Calculated properties

When triclinic NiSeO2 (No. 1) (at a temperature of 600 K) is calculated with r2SCAN+U, the lattice thermal conductivity within one 100 nm grain (a) is 1.4 W/(m K), the lattice thermal conductivity within one 100 nm grain (b) is 1.2 W/(m K) and the lattice thermal conductivity within one 100 nm grain (c) is 1.7 W/(m K). When triclinic gallium sulfide (GaS2) (No. 2) (at a temperature of 600 K) is calculated with r2SCAN+rVV10, the lattice thermal conductivity within one 100 nm grain (a) is 3.9 W/(m K), the lattice thermal conductivity within one 100 nm grain (b) is 0.58 W/(m K) and the lattice thermal conductivity within one 100 nm grain (c) is 2.6 W/(m K).